Computed values

VMoB4 (R-3m) by r²SCAN → mean atomic volume 8.4 A^3/atom
MnScO3 (R3m) by r2SCAN+U+rVV10 → mean atomic volume 11.1 A^3/atom
HgIBr (P21) by r2SCAN+rVV10 → mean atomic volume 38.0 A^3/atom
LiAgBa2Br6 (C2/m) by BEEF-vdW → mean atomic volume 31.7 A^3/atom